Computed values

MoN3Ta2 in No. 155 / DFT-r2SCAN / E_f: -1.03 eV atom⁻¹
MoNi3Al2 in P4/mmm / EAM (force field) / volume: 13.8 Å^3/atom
CuGePS in No. 160, applied [1-100]–[11-20] shear of +3.38% / HISS (remark: doubtful) / computed minimum direct band gap: 1.088 eV
Ag2GeMgS4 in No. 121 / GW (G0W0 from r²SCAN) / computed band-gap energy: 2.17 eV
AlAs2Ga2N in No. 44, under uniaxial strain of +2.25% in the [100] direction / DFT-PBEsol / softest optical mode frequency at q = 0 (negative if unstable): 65.20 cm^-1
BePb2Sn3Te6 in No. 12 / DFT-r2SCAN / average distance from the Be site to its 6 nearest neighbors: 2.928 angstrom
CrRu5 in Cmmm / DFT-PBEsol / density of states within about 0.2 eV of the Fermi energy: 1.194 states/eV per atom / Voigt–Reuss–Hill shear modulus: 175.3 GPa / Young's modulus (Voigt–Reuss–Hill average): 446.5 GPa / VRH Poisson's ratio: 0.274 / aggregate compressional wave velocity VP: 6.908 km s⁻¹ / polycrystalline shear wave velocity: 3.856 km s⁻¹
CaCo2SbSi in No. 107, (001) in-plane biaxial strain of -1.2% / DFT-r2SCAN / softest optical mode frequency at q = 0 (negative if unstable): 157.8 cm^-1